Computed values

compound, space group, functional, E_f [eV atom⁻¹], lab value
ordered Ba0.5Sr0.5GaAl, "P4mm, no. 99", BEEF-vdW, -0.39, -
Sr3ZnO4, I-42m, DFT-PBEsol, -2.35, -
Cd2TiSe2S2, "Fmm2, no. 42", LAK, -1.01, -
aluminium arsenate, "F-43m, no. 216", DFT-r2SCAN, -2.11, AlAsO4 (P3121): formation enthalpy -1431.1 kJ/mol (298.15 K)